Calculated properties

When a neutral vacant iron site (next to 2 Mn and 6 Si) in MnFeSi (manganese iron silicide) (P3m1) (supercell of 36 atoms) is calculated with r2SCAN (remark: not the ground state; doubtful), the average outward displacement of the defect's nearest neighbors is -0.090 Å and the maximum displacement of a host atom from its unrelaxed position is 0.180 Å.

When substitutional silicon on the arsenic site (site 1 of 2) in As5 In8 N3 (I4̄m2) (substituted fraction x = 1/10) is calculated with r²SCAN+SOC (remark: doubtful: it includes the strain energy of another functional's geometry), the substitution energy is 1.57 eV.

We ran r2SCAN on the (110) facet of VAlO₃ (vanadium aluminum oxide) (P2₁/m) (slab thickness = 10.4 Å) (remark: not the ground state) and found that its maximum atom-resolved spin moment is 1.665 Bohr magnetons.

When a neutral chlorine-on-bromine antisite defect (site 2 of 3) in Br3 Cl1 Os1 (Cc) (supercell of 30 atoms) is calculated with rVV10, the cell spin magnetic moment is 12 Bohr magnetons and the maximum atom-resolved spin moment is 1.176 Bohr magnetons.

When the (010) facet of Pt₂B (platinum boride) (Pnnm) (slab thickness = 11.2 Å) is calculated with PBEsol, the specific surface energy is 2.30 J m-2.

When Ti2RhSi2 (C2/m) is calculated with vdW-DF2, the formation energy from the elements is -0.57 eV/atom.

We ran r2SCAN on a neutral vacant indium site (site 7 of 7) in As4 In7 P1 Sb2 (R3m) (supercell of 42 atoms) (remark: doubtful: the moment doesn't fit the electron count, so bands are partly filled on this k-mesh) and found that its cell spin magnetic moment is 1.891 Bohr magnetons and its maximum atom-resolved spin moment is 0.521 Bohr magnetons.

We ran r²SCAN+rVV10 on a neutral vacant silicon site (site 2 of 6) in ordered Sn₀.₅Si₃Ge₂.₅C (P1) (28 atoms per supercell, pure elements as reference) (remark: doubtful: it includes the strain energy of another functional's geometry) and found that its energy of formation is 1.22 eV.